First-principles data

Q: What does PET-OMat-S (machine-learned potential) give for ordered In$_{0.5}$Ga$_{0.25}$Al$_{0.25}$N in Pm (uniaxially strained by +2% along [010])?
A: The E$_{strain}$ is 3.404 meV per atom and the uniaxial stress (tension positive) is 3.913 GPa.

Task: estimate the revPBE+D3(BJ) result for HgTe in F-43m (+1.6% uniaxial strain along [001]).
Answer: E$_{strain}$ 0.427 meV per atom and uniaxial stress (tension positive) 0.253 GPa

Q: What does PET-OMat-S (machine-learned potential) give for Ba$_3$SnTi$_2$O$_9$ in P4/mmm (uniaxially strained by +0.8% along [001])?
A: The E$_{strain}$ is 0.569 meV per atom and the uniaxial stress (tension positive) is 1.665 GPa.

Q: What does PBEsol give for ordered Ge$_{0.5}$Si$_{2.5}$N$_4$ in I-4 (+1% isotropic strain within the (110) plane)?
A: The E$_{strain}$ is 3.108 meV per atom and the mean in-plane stress σ$_∥$ (positive = tensile) is 5.153 GPa.

Q: What does PET-OMat-S (machine-learned potential) give for FeCo$_2$NiB$_2$ in Cm (+2.4% [010]/[100] shear strain)?
A: The E$_{strain}$ is 1.708 meV per atom and the shear component of the stress tensor is 2.600 GPa.

Q: What does r²SCAN give for ordered Ta$_{0.5}$Nb$_{0.5}$As$_{0.25}$P$_{0.75}$ in C2 (uniaxially strained by -1% along [100])?
A: The E$_{strain}$ is 2.026 meV per atom and the uniaxial stress (tension positive) is -3.924 GPa.

Task: estimate the PBEsol result for a sheet of GeSb2SeTe3 (+1% uniaxial strain along a shortest lattice vector, other dimensions held).
Answer: E$_{strain}$ 0.466 meV per atom and uniaxial membrane stress (negative in compression) 0.928 N/m

Q: What does PBEsol give for HfRhGe in P-62m (biaxially strained by +2% in the (0001) plane, cell otherwise fixed) (remark: doubtful)?
A: The E$_{strain}$ is 15.33 meV per atom.